Computed values

clean Si-Co-Si trilayer-terminated CoSi2(111), surface Co atom (bonded to 7 Si, and to I of the adsorbate; 0.5 Å below the adsorbate-free surface's top heavy atom) beside reacted HI (split into I (on Co and Si) and H (on Co)), θ = 0.91 nm⁻² / PBEsol ΔSCF on r2SCAN+rVV10 geometries (remark: its lab check passed, but had no case like this; other products may be lower) / ΔE_B(Co 2p3/2) relative to the substrate line: -0.27 eV
clean Co(0001), surface Co atom (bonded to 9 Co, and to O of the adsorbate; 0.2 Å above the adsorbate-free surface's top heavy atom) beside intact adsorbed MeOH, θ = 1.19 nm⁻² / r2SCAN ΔSCF on r2SCAN+rVV10 geometries (remark: about the mean of a spin-split line) / ΔE_B(Co 2p3/2) relative to the substrate line: -0.10 eV / Co 2p3/2 CLS in the initial-state approximation, relative to the substrate peak: -0.16 eV / core-hole screening contribution to the Co 2p3/2 BE shift relative to the substrate signal: 0.06 eV